We ran r2SCAN+rVV10 on the (110) surface of Na2GaAlTe4 (I-42m, #121) (remark: may be polar) and found that its surface formation energy is 0.73 J/m².
We ran HSE on Te6S3O20 (Pm, #6) and found that its computed band gap E_g is 3.36 eV.